Simulation summary

| formula | space group | system | method | remark | isotropic ²⁷Al HFCC [MHz] | ²⁷Al anisotropic hyperfine constant b (A∥ = a + 2b) [MHz] |
|---|---|---|---|---|---|---|
| sapphire (aluminum oxide) | - | vacancy–Ge defect pair (V_O–Ge_Al), charge 0, spin 1/2, about C1 symmetry, nucleus: Al with 5 O at 1.82 to 1.98 Å, 3.18 Å from the atom with the most spin | HSE | the isotropic part lacks core polarization | 105 | 8.48 |
| wurtzite AlN | P63mc | Ge on Al's site, charge 0, spin 1/2, about Cs symmetry, nucleus: Al with 4 N at 1.86 to 1.90 Å, 3.17 Å from the atom with the most spin, mean of 2 alike | DD-PBE0 on HSE06 geometries | this charge is never the stable one; rough, as it's sensitive to the k-mesh; the isotropic part lacks core polarization | 11.7 | 1.29 |